{"compound": "Hf2SnS2Se4", "space_group": "P3m1", "method": "r2SCAN+D3(BJ)", "lowest optical phonon at the zone centre (negative if imaginary) [cm⁻¹]": 17.40}
{"compound": "V2Sn", "space_group": "I4/mmm", "method": "PBEsol", "lowest optical phonon at the zone centre (negative if imaginary) [cm⁻¹]": 180.2}
{"compound": "Al4AsS3", "space_group": "I4/mmm", "system": "uniaxially strained by +1.2% along [001]", "method": "r2SCAN", "lowest optical phonon at the zone centre (negative if imaginary) [cm⁻¹]": -38.18}
{"compound": "ordered In0.75Ga0.25As", "space_group": "P-4m2", "method": "LDA", "lowest optical phonon at the zone centre (negative if imaginary) [cm⁻¹]": 45.54}
{"compound": "AgYScAl", "space_group": "F-43m", "method": "HISS", "lowest optical phonon at the zone centre (negative if imaginary) [cm⁻¹]": 89.74}
{"compound": "NbWMo4", "space_group": "Cmm2", "method": "PBEsol", "lowest optical phonon at the zone centre (negative if imaginary) [cm⁻¹]": 68.45, "electron-phonon coupling constant λ": 0.318, "electrons' mean free path at 300 K [nm]": 14.37}
{"compound": "ScZrTaO6", "space_group": "P4_2nm", "system": "+2.4% biaxial strain parallel to (001)", "method": "MACE-MPA-0+D3(BJ) (machine-learned potential)", "lowest optical phonon at the zone centre (negative if imaginary) [cm⁻¹]": 47.61}
{"compound": "Li2RaGeSe4", "space_group": "I-42m", "system": "-0.8% biaxial strain parallel to (001)", "method": "r2SCAN", "lowest optical phonon at the zone centre (negative if imaginary) [cm⁻¹]": 55.25}
{"compound": "Cd2Mg3STe4", "space_group": "R3m", "method": "PET-MAD-S 1.6+D3(BJ) (machine-learned potential)", "lowest optical phonon at the zone centre (negative if imaginary) [cm⁻¹]": 22.24}
{"compound": "Ti2SiN", "space_group": "R-3m", "method": "PBEsol", "lowest optical phonon at the zone centre (negative if imaginary) [cm⁻¹]": 180.2}
{"compound": "ordered Hf1.5Ti0.5Pb", "space_group": "Fmm2", "method": "PBEsol", "lowest optical phonon at the zone centre (negative if imaginary) [cm⁻¹]": 10.85}
{"compound": "Mg2HgZn5Se8", "space_group": "P3m1", "method": "PBEsol", "lowest optical phonon at the zone centre (negative if imaginary) [cm⁻¹]": 16.01}